Within DFT-PBEsol, In$_{2}$PBi (#122) is found to have a formation energy per atom of 0.0 eV/atom.
Pb$_{3}$Ge$_{4}$ (#166) was studied in DFT-r2SCAN, where its formation energy per atom equals 0.2 eV/atom.
Within WC, Hf$_{3}$Co$_{3}$Ni$_{3}$In$_{2}$Ga (#44) (remark: doubtful: it includes the strain energy of another functional's geometry) is found to have a formation energy per atom of -0.4 eV/atom.
TaNb$_{3}$AsN$_{3}$ (#25) was studied in DFT-r2SCAN, where its formation energy per atom equals -0.9 eV/atom.
Ca2AuAs (Fm-3m) was studied in DFT-PBEsol, where its formation energy per atom equals -1.0 eV/atom.
SnGe2SiS8 (P-4) was studied in LAK (remark: doubtful: it includes the strain energy of another functional's geometry), where its formation energy per atom equals -0.5 eV/atom.
Within DFT-HSE06, HgZnSeS (#9) is found to have a formation energy per atom of -0.6 eV/atom.
Within DFT-HSE06, Co3NiFe4 (Im-3m) is found to have a formation energy per atom of -0.4 eV/atom.
Within GAM, Pt2CuAl (I4/mmm) is found to have a formation energy per atom of -0.6 eV/atom.
FeRh$_{4}$Ge$_{3}$ (#123) was studied in PET-OMat-S (machine-learned potential), where its formation energy per atom equals -0.3 eV/atom.
Within optB88-vdW, MgZn2STeSe (C2) (remark: doubtful: it includes the strain energy of another functional's geometry) is found to have a formation energy per atom of -0.9 eV/atom.
Within DFT-PBEsol, MgHgSeTe (R3m) is found to have a formation energy per atom of -0.6 eV/atom.